DFT results

RhIrO4 (space group Cmmm), (100) surface, 6.4 Å film / revPBE / vacuum work function: 6.14 eV
rhombohedral In2PAs (space group R3m, no. 160), (11-20) surface plane, film thickness 8.6 Å / PBE+D3(BJ) / EA: 4.08 eV
Ti2GeSi3 (space group C2), (100) surface, 6.3 Å film / PET-OMat-S (machine-learned potential) / surface energy σ: 1.67 J/m2
orthorhombic ReMoW2S8 (space group Pmm2, no. 25) / LDA / volume: 16.9 Å³/atom